formula	theory	remark	migration barrier of the Pd_Ru–V_Ru complex [eV]
diffusive transport of palladium in the bulk of ruthenium	RPBE	the same calculation in r2SCAN missed its lab check	2.19